A V_K[0] center in AsCaK (space group P4/nmm) (24-site supercell) was studied in LDA, where its net magnetic moment of the simulation cell (spin only) equals 0.925 μ_B and its highest spin magnetic moment among all atomic sites equals 0.143 μ_B.